Simulation summary

rev-vdW-DF2 run on TiSn2PtSe8 (titanium tin platinum selenide) (space group #10) (remark: doubtful: it relaxed to a cell whose proportions differ from the given one's by over 8%) finished: cell volume per atom = 24.1 A^3/atom
DFT (PBEsol) run on Ti3C2O (space group #12) finished: cell volume per atom = 9.8 A^3/atom